Computed values

PBEsol run on InCdBiBr5Cl in P1, #1 finished: compression modulus = 16 GPa
PBEsol run on BaY2O4 in Cmcm, #63 finished: compression modulus = 124 GPa
PBEsol run on Lu2N in R-3m, #166 finished: compression modulus = 99 GPa
PBEsol run on LiCuP2 in C2/m, #12 finished: compression modulus = 40 GPa
SevenNet-0 (machine-learned potential) run on Ti4Zn3 in P6/mmm finished: compression modulus = 112 GPa
PBEsol run on Hf2RuAl3 in R-3m, #166 finished: compression modulus = 153 GPa
PBEsol run on AgAuCuVTe4 in P222, #16 finished: compression modulus = 28 GPa
r²SCAN run on La2Cu2Al5Ga in Amm2, #38 finished: compression modulus = 87 GPa
PBEsol run on Ba3P2Se8 in R-3m, #166 finished: compression modulus = 38 GPa
PBEsol run on NiAl4Ga in P4/mmm, #123 finished: compression modulus = 95 GPa
PBEsol run on Al3AsSb2 in Imm2, #44 finished: compression modulus = 59 GPa
PET-MAD-S 1.6 (machine-learned potential) run on MoW2N3 in R32, #155 finished: compression modulus = 325 GPa